Computed values

compound  case  functional  remark  ⁶⁷Zn quadrupole coupling constant (C_Q) [MHz]
non-crystalline In-Zn oxide of metal composition In:Zn = 1:3  Zn atom (bonded to 4 O; to 5 O without the defect; 3.28 Å from the defect) at interstitial H (charge -1; as a hydroxyl; nearest metals Zn at 2.4 Å, Zn at 2.7 Å, Zn at 2.7 Å, In at 2.8 Å and In at 2.9 Å)  HSE06 on r2SCAN geometries  such values missed their lab check; a learned potential made the glass; it may ionize in a larger cell; metals trap two of the electrons, and in HSE06 such forms are almost never as stable as charge +1; includes a lasting rearrangement of the glass  -21.8